RhPd3 (Cmmm) by PET-OMat-S (machine-learned potential) → bulk modulus 179 GPa